DFT results

amorphous InGaZnO4 cooled from the melt at 3 K/ps, In atom (bonded to 5 O at 2.02 to 2.20 Å), pristine, quenched model 6; LAK on r2SCAN geometries (remark: such values missed their lab check, which had only other elements; a learned potential made the glass; the sign means little, as η is near 1); QCC C_Q for In-115 84 MHz
amorphous In-Zn oxide (In:Zn = 5:1), In atom (bonded to 5 O; to 6 O without the defect; 2.18 Å from the defect) at an O vacancy (charge +2; the missing O was bonded to 1 In and 2 Zn; nearest metals In at 2.2 Å, Zn at 2.3 Å, Zn at 2.5 Å, In at 3.2 Å and In at 3.7 Å); r²SCAN (remark: such values missed their lab check, which had only other elements; a learned potential made the glass); QCC C_Q for In-115 298 MHz; quadrupole asymmetry parameter η 0.69
In2O3 in the amorphous phase, In atom (bonded to 5 O; to 6 O without the defect; 2.77 Å from the defect) at interstitial H (charge -1; as a hydroxyl; nearest metals In at 2.6 Å, In at 2.7 Å, In at 2.7 Å, In at 2.8 Å and In at 2.9 Å); LAK on r2SCAN geometries (remark: such values missed their lab check, which had only other elements; a learned potential made the glass; it may ionize in a larger cell; metals trap two of the electrons, and in HSE06 such forms are almost never as stable as charge +1; includes a lasting rearrangement of the glass); QCC C_Q for In-115 -157 MHz
amorphous indium gallium oxide with an atomic In:Ga ratio of 3:1, In atom (bonded to 7 O; to 6 O without the defect; 3.43 Å from the defect) at interstitial H (charge -1; as a hydroxyl; nearest metals Ga at 2.3 Å, In at 2.6 Å, In at 2.8 Å, Ga at 3.0 Å and In at 3.3 Å); HSE06 on r2SCAN geometries (remark: such values missed their lab check, which had only other elements; a learned potential made the glass; the structure isn't a minimum in HSE06; it may ionize in a larger cell; metals trap two of the electrons, and in HSE06 such forms are almost never as stable as charge +1; includes a lasting rearrangement of the glass); QCC C_Q for In-115 -309 MHz
amorphous multicomponent oxide with In, Ga and Zn cations in a mole ratio of 2:3:1, In atom (bonded to 5 O; 2.82 Å from the defect) at interstitial H (charge -1; as a hydroxyl; nearest metals Zn at 2.4 Å, In at 2.5 Å, In at 2.5 Å, Ga at 2.7 Å and Ga at 2.7 Å); LAK on r2SCAN geometries (remark: such values missed their lab check, which had only other elements; a learned potential made the glass; metals trap two of the electrons, and in HSE06 such forms are almost never as stable as charge +1); QCC C_Q for In-115 166 MHz
amorphous multicomponent oxide with In, Ga and Zn cations in a mole ratio of 3:1:1, In atom (bonded to 6 O; 3.79 Å from the defect) at an O vacancy with one H 2.9 Å away (charge -1; as H on metal; the missing O was bonded to 2 In, 1 Ga and 1 Zn; the metals nearest to the vacant site are In at 1.4 Å, Ga at 1.7 Å, In at 2.5 Å, Zn at 2.5 Å and In at 3.6 Å); HSE06 on r2SCAN geometries (remark: such values missed their lab check, which had only other elements; a learned potential made the glass; metals trap two of the electrons, and in HSE06 such forms are almost never as stable as charge +1; the sign means little, as η is near 1); QCC C_Q for In-115 -105 MHz
amorphous indium zinc oxide with an atomic In:Zn ratio of 2:1, In atom (bonded to 5 O at 2.09 to 2.24 Å), pristine, quenched model 6; LAK on r2SCAN geometries (remark: such values missed their lab check, which had only other elements; a learned potential made the glass); QCC C_Q for In-115 157 MHz
amorphous In-Ga oxide (In:Ga = 1:1), In atom (bonded to 5 O; 3.03 Å from the defect) at interstitial H (charge -1; as H on metal; nearest metals Ga at 1.8 Å, In at 2.1 Å, In at 2.3 Å, In at 3.0 Å and Ga at 3.3 Å); LAK on r2SCAN geometries (remark: such values missed their lab check, which had only other elements; a learned potential made the glass; usually not the lowest form at this charge); QCC C_Q for In-115 288 MHz
amorphous indium zinc oxide with an atomic In:Zn ratio of 1:3, In atom (with a share of the trapped electrons; neighbours O at 2.14, 2.16, 2.17 and 2.22 Å; nearest metal In at 2.93 Å; 1.98 Å from the defect) at an O vacancy (charge 0; the missing O was bonded to 2 In and 1 Zn; nearest metals In at 2.0 Å, In at 2.1 Å, Zn at 2.6 Å, Zn at 2.8 Å and Zn at 3.4 Å); r²SCAN (remark: such values missed their lab check, which had only other elements; a learned potential made the glass; it may ionize in a larger cell); QCC C_Q for In-115 155 MHz; quadrupole asymmetry parameter η 0.78
amorphous In-Ga-Zn oxide (In:Ga:Zn = 5:1:6), In atom (bonded to 5 O; to 6 O without the defect; 2.56 Å from the defect) at an O vacancy (charge +2; the missing O was bonded to 1 In, 1 Ga and 2 Zn; nearest metals Zn at 1.9 Å, Zn at 2.2 Å, Ga at 2.4 Å, In at 2.6 Å and Zn at 3.1 Å); HSE06 on r2SCAN geometries (remark: such values missed their lab check, which had only other elements; a learned potential made the glass; the sign means little, as η is near 1); QCC C_Q for In-115 221 MHz
amorphous indium zinc oxide with an atomic In:Zn ratio of 1:1, In atom (bonded to 6 O; 3.25 Å from the defect) at an O vacancy holding two H (charge 0; as two H on metals; the missing O was bonded to 3 In; nearest metals In at 1.9 Å, In at 2.3 Å, In at 2.4 Å, Zn at 3.2 Å and Zn at 3.3 Å); HSE06 on r2SCAN geometries (remark: such values missed their lab check, which had only other elements; a learned potential made the glass; includes a lasting rearrangement of the glass); QCC C_Q for In-115 179 MHz
amorphous In-Ga-Zn oxide (In:Ga:Zn = 10:1:1), In atom (bonded to 6 O at 2.12 to 2.50 Å) (the higher in coupling of 2 such), defect-free, quenched sample 6; LAK on r2SCAN geometries (remark: such values missed their lab check, which had only other elements; a learned potential made the glass); QCC C_Q for In-115 157 MHz